Simulation summary

## MoCoNi2Si5 (molybdenum cobalt nickel silicide) (space group I-4m2, #119)
vdW-DF2 results
remark: doubtful: it includes the strain energy of another functional's geometry
E_f: 0.02 eV per atom

## Ag2SeS3 (space group Cc, #9)
DFT-PBEsol results
E_f: 0.02 eV per atom

## intermetallic La2Cu3Ga (space group Fmmm, #69)
hybrid DFT (HSE06) results
E_f: -0.32 eV per atom

## intermetallic Zr6PtPd (space group I4/mmm, #139)
MACE-MPA-0 (machine-learned potential) results
E_f: -0.45 eV per atom

## IrPtNi2Si4 (iridium platinum nickel silicide) (space group Pm, #6)
DFT-PBEsol results
E_f: -0.66 eV per atom

## Co21Ga2B6 (cobalt gallium boride) (space group Fm-3m, #225)
PET-OMat-S (machine-learned potential) results
E_f: -0.21 eV per atom

## SrSiAs2O8 (space group C2/m)
DFT (r2SCAN) results
E_f: -2.14 eV per atom

## Cs2AgAuCl2F4 (space group Fmmm, #69)
DFT-PBEsol results
E_f: -1.54 eV per atom

## Ti3Fe2Pd (space group P4/mmm)
MACE-MPA-0 (machine-learned potential) results
E_f: -0.45 eV per atom

## ZrMoSi (zirconium molybdenum silicide) (space group Pnma, #62)
SevenNet-l3i5 (machine-learned potential) results
E_f: -0.74 eV per atom

## lead aluminate (PbAl2O4) (space group Ama2, #40)
DFT-PBEsol results
E_f: -2.54 eV per atom

## Ge4P7N (space group R3, #146)
WC results
remark: doubtful: it includes the strain energy of another functional's geometry
E_f: 0.11 eV per atom

## ZrSnTe4 (zirconium tin telluride) (space group Imma, #74)
DFT (r2SCAN) results
E_f: -0.56 eV per atom

## intermetallic Zr4NbZn3 (space group P4/mmm, #123)
SevenNet-0 (machine-learned potential) results
remark: doubtful: it relaxed to a cell whose proportions differ from the given one's by over 8%
E_f: -0.15 eV per atom

## intermetallic Mg3IrCu (space group Cmcm, #63)
DFT-PBEsol results
E_f: -0.16 eV per atom

## YScAlIn3Te6 (space group C2)
optB86b-vdW results
remark: doubtful: it includes the strain energy of another functional's geometry
E_f: -0.70 eV per atom

## intermetallic MgTaRh2 (space group P4/mmm, #123)
r2SCAN-L results
E_f: -0.54 eV per atom

## Hf5NbFe4 (space group P4/mmm)
r2SCAN-L results
remark: doubtful: it includes the strain energy of another functional's geometry
E_f: -0.20 eV per atom

## Hf6GaP2 (space group P-62m)
DFT-PBEsol results
E_f: -0.82 eV per atom

## intermetallic TiAlCoCu2 (space group Cmcm, #63)
DFT-PBEsol results
E_f: -0.38 eV per atom

## Ti3NSe (space group Cmcm, #63)
hybrid DFT (HSE06) results
remark: doubtful: it includes the strain energy of another functional's geometry
E_f: -1.31 eV per atom

## Hf2Zr2NbN5 (hafnium zirconium niobium nitride) (space group I4mm, #107)
hybrid DFT (HSE06) results
remark: doubtful: it includes the strain energy of another functional's geometry
E_f: -1.66 eV per atom

## TaNbWMo3 (space group P21/m)
hybrid DFT (HSE06) results
remark: doubtful: it includes the strain energy of another functional's geometry
E_f: -0.11 eV per atom

## intermetallic Au2Pd3Sn2 (space group C2/m, #12)
DFT (r2SCAN) results
E_f: -0.31 eV per atom

## LaYNi4Sn2 (space group P-6m2)
vdW-DF results
remark: doubtful: it includes the strain energy of another functional's geometry
E_f: -0.38 eV per atom

## CuAg3Hg2Sn2Te8 (space group C2, #5)
DFT-PBEsol results
E_f: -0.11 eV per atom

## Ba6Ga5N (barium gallium nitride) (space group R-3c, #167)
hybrid DFT (HSE06) results
E_f: -0.49 eV per atom

## Nb4B2SnAs (space group P-6m2, #187)
DFT (r2SCAN) results
E_f: -0.65 eV per atom

## Li3AlGa2O6 (lithium aluminum gallium oxide) (space group C2/m, #12)
DFT-PBEsol results
E_f: -2.32 eV per atom

## intermetallic BaCa2Mg2Sn2 (space group R-3m, #166)
hybrid DFT (HSE06) results
remark: doubtful: it includes the strain energy of another functional's geometry
E_f: -0.50 eV per atom

## intermetallic WCuAl (space group P3_112, #151)
optB88-vdW results
remark: doubtful: it includes the strain energy of another functional's geometry
E_f: 0.22 eV per atom

## SrNiAl2 (space group R-3m)
DFT (LDA) results
remark: doubtful: it includes the strain energy of another functional's geometry
E_f: -0.35 eV per atom